Computed values

loss of H from cyclo[C(C(CH2)2)CHCHC(CH3)CHCH]* to the surface, giving cyclo[C(C(CH2)2)CCHC(CH3)CHCH]* + H*, on Ru(10-15)
functional: rev-vdW-DF2
remark: not checked against measurements
surface reaction energy ΔE, each adsorbate in its own cell: -0.16 eV

H2O* + Cl* → HCl* + OH* on Mo(321)
functional: rev-vdW-DF2
remark: not checked against measurements
surface reaction energy ΔE, each adsorbate in its own cell: 1.06 eV